With HSE06 ΔSCF on r²SCAN geometries, we obtain for zirconium on the scandium site in cubic Sc2O3 (No. 206) (charge +1, on the Sc site with 6 O at 2.08 to 2.16 Å, atom: Sc with 6 O at 2.08 to 2.16 Å, 3.3 Å from the defect) (remark: such values missed their lab check, which had only other elements) a core-level Sc 2p binding-energy shift (relative to the same site in the perfect crystal) of 0.32 eV and a core-level Sc 2p binding-energy shift (relative to the mean over Sc's sites in the perfect crystal) of 0.41 eV.